Computed values

According to PBEsol, HfNiGe (hafnium nickel germanide) [F-43m] (biaxially strained by -2% in the (001) plane) has a theoretical density of 10.90 g/cm3, an average nearest-neighbour interatomic distance of 2.484 angstrom, a shortest Hf–X distance (X in the first shell) of 2.484 angstrom, a first-shell Hf bond distance (max.) of 2.484 angstrom and an out-of-plane strain normal to (001) of 1.585 %.